We ran r²SCAN on a Ga atom (bonded to 5 O; 2.41 Å from the defect) at interstitial H (charge +1; as a hydroxyl; nearest metals Zn at 2.3 Å, Ga at 2.4 Å, Zn at 2.4 Å, In at 2.6 Å and Zn at 2.7 Å) in a-InGaZnO4 model prepared by cooling at 3 K/ps (remark: not checked against measurements; a learned potential made the glass; without the cell's charged background, about 0.2 eV higher per unit of positive charge; with the core hole its sign may differ) and found that its initial-state Ga 1s core-level shift (CLS) from the mean Ga binding energy in the defect-free film is -0.25 eV and its initial-state Ga 1s core-level shift (CLS) from the same atom's binding energy in the pristine structure is 0.13 eV.